Computed values

Calculations on the AlGa₂BAs₄ (010) surface (Cm) (t_film = 7.7 Å) with DFT (LDA) yield an EA of 4.34 eV.
With hybrid DFT (HSE06), we obtain for GaRhLa (P4/nmm) a calculated VBM–CBM gap of 0.00 eV.
Calculations on a phosphorus atom occupying a selenium lattice site in Al₂MgSe₄ (I4̄2m) (substitution level 1/20) with DFT (PBEsol) yield a substitutional energy of 1.98 eV.
Calculations on the neutral copper interstitial in Cd₆SSe₂Te₃ (Pmm2) (pure-element reservoirs, 24-atom supercell) with DFT (LDA) (remark: doubtful: it includes the strain energy of another functional's geometry) yield a defect formation energy of 1.51 eV.